crystal & system & functional & remark & energy of the pre-reaction complex relative to the gas-phase molecule and the bare glass [eV] \\
\hline
SiO2 with an amorphous structure & reaction Si-O + H2S → Si-SH + H-O of one molecule with one Si-O bond, site selected as typical, Si–O distance 1.61 Å, first shell of 4 O for the attacked Si and 2 Si for the leaving O, Si–O–Si = 158° & rev-vdW-DF2 on r2SCAN+rVV10 geometries & not checked against measurements; a learned potential made the glass & -0.31 \\
organosilicate glass (SiCOH) with CH3/Si = 2/3 (Si27C18O45H54 model) & reaction Si-CH3 + HBr → Si-Br + CH4 of one molecule with one Si-CH3 bond, single typical site: bond length 1.84 Å, Si under attack with 3 O and 1 C neighbors, departing C with 3 H and 1 Si neighbors and angles to the bond of 110°, 112° and 112° & r2SCAN on r2SCAN+rVV10 geometries & not checked against measurements; the glass is a bond-switching model & -0.11 \\
TiO2 with an amorphous structure & reaction Ti-O + HF → Ti-F + H-O of one molecule with one Ti-O bond, one site picked for a low-lying product, d(Ti–O) = 1.79 Å, ∠Ti–O–Ti = 138°, attacked Ti bound to 5 O, leaving O to 2 Ti & r2SCAN+rVV10 & not checked against measurements; a learned potential made the glass; other bonds change too; the search is unsure in glasses with a metal & -0.37 \\
Si32C16O48H32 supercell representing OSG (SiCOH) with one CH2 bridge per three oxygen bridges & reaction Si-C + HF → Si-F + H-C of one molecule with one Si-C bond, single typical site: bond length 1.85 Å, Si under attack with 2 O and 2 C neighbors, departing C with 2 H and 2 Si neighbors and angles to the bond of 105°, 109° and 118° & r2SCAN+rVV10 & not checked against measurements; the glass is a bond-switching model & -0.56 \\
amorphous silicon oxycarbide with 9% C and no H (modelled as Si42C10O64) & reaction Si-C + H2O → Si-OH + H-C of one molecule with one Si-C bond, at one 1.87 Å bond picked as typical, with the attacked Si bonded to 2 O and 2 C, and the leaving C to 4 Si at angles of 101°, 105° and 127° to the bond & PBE0-D3(BJ) on r2SCAN+rVV10 geometries & not checked against measurements; the glass is a bond-switching model & 0.13 \\
Hf2Si2O5N2 with an amorphous structure & reaction Hf-N + NH3 → Hf-NH2 + H-N of one molecule with one Hf-N bond, for a single site chosen for its low-energy transition state, bond length 2.06 Å, the Hf under attack bound to 3 O and 2 N and the departing N to 4 Hf, Hf–N–Hf angles to the bond 94°, 103° and 136° & PBE0-D3(BJ) on r2SCAN+rVV10 geometries & not checked against measurements; a learned potential made the glass; the search is unsure in glasses with a metal & -1.45 \\
GeO2 with an amorphous structure & reaction Ge-O + HF → Ge-F + H-O of one molecule with one Ge-O bond, for cleavage of one 1.76 Å bond selected for a low transition-state energy, where the attacked Ge has 4 O neighbors and the departing O has 2 Ge neighbors, with an Ge–O–Ge angle of 110° & r2SCAN+rVV10 & not checked against measurements; a learned potential made the glass; other bonds change too & -0.71 \\
amorphous fluorinated silicon oxide (SiOF) with 7 at.% fluorine (simulation cell Si36F8O68) & reaction Si-F + HBr → Si-Br + HF of one molecule with one Si-F bond, attack at Si bearing 1 F and 3 O, leaving F attached to 1 Si, one 1.57 Å bond chosen as representative & rev-vdW-DF2 on r2SCAN+rVV10 geometries & not checked against measurements; the glass is a bond-switching model & -0.36 \\
borophosphosilicate glass with a 3:2:14 molar ratio of boron to phosphorus to silicon (model composition Si28B6P4O75) & reaction B-O + HCl → B-Cl + H-O of one molecule with one B-O bond, at a single typical bond 1.36 Å long, where the attacked boron has 3 B–O bonds and the leaving oxygen has 1 O–B and 1 O–Si bonds 137° apart & r2SCAN+rVV10 & not checked against measurements; the glass is a bond-switching model & -0.13 \\
a-Si:H supercell of composition H12Si108 (hydrogen atomic fraction 10%) & reaction Si-H + H2 → Si-H + H2 of one molecule with one Si-H bond, attack on Si at one representative 1.5 Å bond, its nearest-neighbour distances being 1.50 Å to H and 2.33, 2.35 and 2.48 Å to Si, with the outgoing H attached to 1 Si & PBE0-D3(BJ) on r2SCAN+rVV10 geometries & not checked against measurements; a learned potential made the glass; some cells of the glass have a lower form & 0.04 \\
Si3N4 with an amorphous structure & reaction Si-N + H2 → Si-H + H-N of one molecule with one Si-N bond, a single typical 1.74 Å bond between the attacked Si (bound to 4 N) and the leaving N (bound to 3 Si, angles to the bond 109° and 130°) & r2SCAN+rVV10 & not checked against measurements; a learned potential made the glass & 0.68 \\
hydrogenated amorphous silicon nitride (a-SiN:H, 20 at.% H, Si44N62H26 supercell) & reaction Si-N + HF → Si-F + H-N of one molecule with one Si-N bond, for one 1.78 Å bond chosen for a low-energy transition state, attacked Si bonded to 4 N, leaving N bonded to 1 H and 2 Si at 112° and 133° to that bond & PBE0-D3(BJ) on r2SCAN+rVV10 geometries & not checked against measurements; the glass is a bond-switching model & -0.53 \\
Si2N2O with an amorphous structure & reaction Si-N + HF → Si-F + H-N of one molecule with one Si-N bond, for one 1.75 Å Si–N bond chosen for its low-energy transition state, attacked Si coordinated by 4 N, leaving N by 3 Si, Si–N–Si angles 115° and 154° to that bond & PBE0-D3(BJ) on r2SCAN+rVV10 geometries & not checked against measurements; a learned potential made the glass & -0.29 \\
MgSiO3 with an amorphous structure & reaction Si-O + HF → Si-F + H-O of one molecule with one Si-O bond, at a representative 1.7 Å Si–O bond, with the attacked Si coordinated by 4 O, and the leaving O by 2 Si and 1 Mg at 110° and 111° to that bond & r2SCAN on r2SCAN+rVV10 geometries & not checked against measurements; a learned potential made the glass; the search is unsure in glasses with a metal & 1.41 \\
amorphous Al2O3 & reaction Al-O + H2 → Al-H + H-O of one molecule with one Al-O bond, at one 1.72 Å bond picked for a low transition state, with the attacked Al bonded to 4 O, and the leaving O to 3 Al at angles of 127° and 148° to the bond & PBE0-D3(BJ) on r2SCAN+rVV10 geometries & not checked against measurements; a learned potential made the glass; other bonds change too; the search is unsure in glasses with a metal; includes a lasting rearrangement of the glass & 0.23 \\
hydrogenated amorphous silicon carbonitride (a-SiCN:H, 39 at.% H, Si36N22C28H54 cell) & reaction Si-CH3 + H2 → Si-H + CH4 of one molecule with one Si-CH3 bond, attack at Si in 4-fold C coordination, breaking a typical 1.88 Å bond to C, which has 3 H and 1 Si nearest neighbors and bond angles of 107°, 113° and 115° with that bond & rev-vdW-DF2 on r2SCAN+rVV10 geometries & not checked against measurements; the glass is a bond-switching model & -0.15 \\